{"formula": "cubic Sc4Pt4BiSb3(210) surface", "sg": "P-43m", "xc": "r2SCAN", "E_surf [J/m^2]": 1.40}
{"formula": "monoclinic Ag3F8", "sg": "P2_1/c", "xc": "r2SCAN", "formation energy from the elements [eV per atom]": -1.24}
{"formula": "hexagonal Al4GeC2", "sg": "P6_3mc", "xc": "the learned potential PET-MAD, at its own relaxed structure and not DFT's", "V_0 (MLIP-relaxed structure) [Å³/atom]": 15.11, "E_f (MLIP energies, MLIP-relaxed geometries) [eV per atom]": 0.010, "MLIP energy above competing phases (MLIP-relaxed structures) [meV per atom]": 145}
{"formula": "monoclinic AlZr3N5", "sg": "P2_1/c", "xc": "r2SCAN+rVV10", "formation energy from the elements [eV per atom]": -1.79}